We ran PBE on LaVN₂F₂(110) surface (Imma, No. 74) (thickness t = 10.7 Å) and found that its theoretical minimum vertical band gap is 1.520 eV.
We ran PBE+rVV10L on a two-dimensional structure of 2H-tungsten ditelluride (P6₃/mmc, No. 194) (4-layer-thick film) and found that its theoretical minimum vertical band gap is 1.016 eV.
We ran PBE on Sc₂In₄AlGaN₈ (Amm2, No. 38) (remark: doubtful) and found that its hole effective mass (harmonic mean over directions) is 0.763 m_0.
We ran PBE on Na₆SiTe(112̄0) surface (P6̄m2, No. 187) (thickness t = 8.0 Å) and found that its surface energy per unit area is 0.28 J/m^2.
When HfWN₂ (P6̄m2, No. 187) is calculated with PBEsol, the lowest Γ-point phonon frequency excluding acoustic modes (imaginary reported as negative) is 132.2 1/cm.
We ran PBEsol on HfZr₂N₃ (P3̄m1, No. 164) and found that its DOS near EF (about ±0.4 eV) is 0.317 states/eV per atom.
We ran LDA on Ge₂SSe (Pmn2₁, No. 31) (remark: doubtful: it includes the strain energy of another functional's geometry) and found that its enthalpy of formation is -0.28 eV/atom.
When a neutral barium monovacancy (V_Ba) in Ba₂LaTaO₆ (R3̄, No. 148) (30 atoms per supercell) is calculated with PBE, the net spin magnetic moment per cell is 2 μB and the largest atomic spin magnetic moment is 0.190 μB.